Simulation summary

crystal; symmetry; functional; remark; result; measured
Zr4AlAs; P4/mcc; r2SCAN; -; "field gradient Vzz (Zr) 4.36 ×10²¹ V/m²; field gradient's asymmetry (Zr) 0.22; quadrupole coupling size (Zr) 18.5 MHz; highest NQR line (Zr) 5.51 MHz; field gradient Vzz (Al) 1.27 ×10²¹ V/m²; field gradient's asymmetry (Al) 0.00"; -
Ba13Nb14O42; P-1, No. 2; r2SCAN; -; volume 13.8 Å³ per atom; -
PdC10N2H10I2; C2/m, No. 12; r2SCAN+rVV10; -; "hole mass (at 24° from the normal to the ab plane) 2.1 m_e; hole mass (at 10° from [10−1]) 4.5 m_e"; -
MgMn4O8; R-3m; HSE06; -; calculated band gap 1.41 eV; -
potassium cobalt formate; C2/c, No. 15; r2SCAN+U; -; "gap slope with pressure -34.4 meV/GPa; calculated gap slope with log volume 0.90 eV; calculated least direct gap slope with log volume 0.87 eV; log moment slope with log volume -0.01; hydrostatic bulk modulus 26.1 GPa"; -
NbAuB; Cmcm, No. 63; r2SCAN; -; formation energy -0.50 eV per atom; -
Sc3TaIr4; I4/mmm, No. 139; r2SCAN; -; "electrons per atom (filled shells, Sc 3d) 1.9; band centre from the Fermi level (filled shells, Sc 3d) -3.33 eV; electrons per atom (filled shells, Ta 5d) 3.8; band centre from the Fermi level (filled shells, Ta 5d) -3.88 eV; electrons per atom (filled shells, Ir 5d) 8.0; band centre from the Fermi level (filled shells, Ir 5d) -3.49 eV"; -
triclinic orthoboric acid; P-1, No. 2; r2SCAN+rVV10; -; "energy above hull 0.0 meV/atom; cohesive energy 4.76 eV/atom; density 1.69 g/cm³"; cohesive energy 3057.5 kJ/mol (298 K, enthalpy of atomisation at 298.15 K), density 1.45 g/cm³ (sassolite)
Y2Rh4Pt2B; I4/mmm, No. 139; r2SCAN; -; "elastic constant (C11) 314 GPa; elastic constant (C12) 118 GPa; elastic constant (C13) 145 GPa; elastic constant (C33) 285 GPa; elastic constant (C44) 77.8 GPa; elastic constant (C66) 67.7 GPa"; -
Ba6In2O; P2_1/c, No. 14; r2SCAN; -; "resistivity times mean free path along worst axis 45.3 ×10⁻¹⁶ Ω m²; spin polarisation of current 2 %"; -
RbY5Po8; C2/m, No. 12; r2SCAN+rVV10; -; "mean Bader basin volume (Rb) 35.4 Å³; mean Bader basin volume (Y) 17.2 Å³; mean Bader basin volume (Po) 52.3 Å³"; -
K3ScGe2O7; P6_3/mmc, No. 194; r2SCAN; -; hole mass (in the ab plane) 1.6 m_e; -
SmAg2Ge2; I4/mmm; r2SCAN; metallic, and in good metals electrons carry most of the heat; "electronic thermal conductivity by Wiedemann Franz at 300 K 45 W/(m K); bulk over shear modulus 1.99; longitudinal sound speed 4.26 km/s; transverse sound speed 2.34 km/s; mean sound speed 2.60 km/s; Debye temperature 286 K; minimum lattice thermal conductivity 0.68 W/(m K)"; -
Hg3GaAsSCl4; P63mc; r2SCAN+rVV10; -; band centre from the valence band top (filled shells, Cl 3p) -2.55 eV; -
V4Ru3Ir; Pmmm; r2SCAN; -; "plasma frequency 5.44 eV; rms Fermi velocity 3.77 ×10⁵ m/s; resistivity times mean free path 7.31 ×10⁻¹⁶ Ω m²; lowest plasma frequency 5.06 eV; highest plasma frequency 5.72 eV; resistivity times mean free path along best axis 6.65 ×10⁻¹⁶ Ω m²"; -
tungsten diarsenide; C2/m, No. 12; r2SCAN; -; states at the Fermi level 0.35 per eV per atom; -